DFT results

AlGaTe3 in Cc, +2% biaxial strain in the (100) plane by HSE12s => lowest q = 0 optical phonon frequency ν_opt (minus sign if imaginary) 36.96 cm-1